At the RPBE level, the (001) surface of MnFe2Ge3 [Cmmm] (slab: large) shows a ΔE_H (RPBE) of -0.67 eV, a ΔE_N (RPBE) of -0.33 eV and a ΔE_H* − ΔE_N* (RPBE) of -0.34 eV.

According to RPBE, the Au5Sn(11-20) surface [R32, #155] has a ΔE_H (RPBE) of 0.26 eV.